formula  symmetry  theory  net magnetization [μB/atom]
TaMnSi4  C2/m  PBEsol  0.12
tetragonal CoAgAl2  P4/mmm, #123  PBE  0.13
orthorhombic WMn  Cmm2, #35  r²SCAN  0.84
orthorhombic Fe5Ni  Cmmm, #65  PBEsol  1.92